Calculated properties

ordered Sn₀.₂₅Ge₀.₃₇₅Si₀.₃₇₅ in Cm, -1% uniaxial strain along [100] by DFT-PBEsol -> maximum distance from Ge to its first-shell neighbors 2.624 angstrom, mean transverse strain ε_trans 0.192 %
Gd2SbO2 in I4/mmm by LAK -> net spin moment 2.81 μ_B/atom